Simulation summary

At the r2SCAN level, orthorhombic ZrW₁₄Mo [Cmmm] shows a mean Bader basin volume (Zr) of 12.2 Å³, a mean Bader basin volume (W) of 16.5 Å³ and a mean Bader basin volume (Mo) of 15.5 Å³. According to r2SCAN, tetragonal MgPd₇Sb₂ [I4/mmm] has a mean Bader basin volume (Mg) of 5.5 Å³, a mean Bader basin volume (Pd) of 19.0 Å³ and a mean Bader basin volume (Sb) of 18.8 Å³. According to r2SCAN, trigonal Ba₃Bi₂ZnO₉ [P-3m1] has a mean Bader basin volume (Ba) of 22.6 Å³, a mean Bader basin volume (Bi) of 12.2 Å³, a mean Bader basin volume (Zn) of 8.5 Å³ and a mean Bader basin volume (O) of 13.5 Å³. According to r2SCAN, monoclinic CaLaPuN₃ [P2₁/m] has a mean Bader basin volume (Ca) of 12.9 Å³, a mean Bader basin volume (La) of 19.5 Å³, a mean Bader basin volume (Pu) of 17.2 Å³ and a mean Bader basin volume (N) of 16.2 Å³.